LAK run on ZnAl6SiP8 (Imm2) finished: density = 2.55 g/cm³, energy above competing phases = 32 meV/atom
r2SCAN meta-GGA run on AlGe₅ (R3̄m, No. 166) finished: density = 4.75 g/cm³, energy above competing phases = 61 meV/atom, cohesive energy = 3.77 eV/atom, states at Fermi level = 0.11 per eV per atom
r2SCAN+rVV10 run on CoScVS₄ (C2/m, No. 12) finished: density = 3.56 g/cm³, energy above competing phases = 87 meV/atom, cohesive energy = 5.09 eV/atom
r2SCAN meta-GGA run on Mo₃Mn (Fm3̄m, No. 225) finished: density = 9.47 g/cm³, energy above competing phases = 127 meV/atom, cohesive energy = 4.90 eV/atom, states at Fermi level = 0.89 per eV per atom
r2SCAN meta-GGA run on Sr₂AlS₃ (P2₁, No. 4) finished: density = 3.13 g/cm³, energy above competing phases = 91 meV/atom, cohesive energy = 4.61 eV/atom
r2SCAN meta-GGA run on CaAlGe₃ (P3̄m1, No. 164) finished: density = 4.21 g/cm³, energy above competing phases = 18 meV/atom, cohesive energy = 3.85 eV/atom, states at Fermi level = 0.04 per eV per atom
r2SCAN meta-GGA run on FePd₂ (Fddd, No. 70) finished: density = 10.34 g/cm³, energy above competing phases = 53 meV/atom, cohesive energy = 4.40 eV/atom, states at Fermi level = 0.38 per eV per atom
r2SCAN+U run on Cu8Os4Ta3NbO24 (R-3) finished: density = 8.84 g/cm³, energy above competing phases = 72 meV/atom, states at Fermi level = 0.07 per eV per atom
r2SCAN+rVV10 run on Sc₂MgGeP₄ (P2₁, No. 4) finished: density = 3.13 g/cm³, energy above competing phases = 243 meV/atom, cohesive energy = 4.37 eV/atom
r2SCAN meta-GGA run on Co7Ge3 (C2/m) finished: density = 9.09 g/cm³, energy above competing phases = 75 meV/atom, cohesive energy = 4.46 eV/atom, states at Fermi level = 0.51 per eV per atom
r2SCAN meta-GGA run on Sr₃Sc₂O₇ (I4/mmm, No. 139) finished: density = 4.44 g/cm³, energy above competing phases = 137 meV/atom, cohesive energy = 5.79 eV/atom, states at Fermi level = 0.67 per eV per atom
r2SCAN+U run on Ni₃VO₅ (Pca2₁, No. 29) finished: density = 5.70 g/cm³, energy above competing phases = 23 meV/atom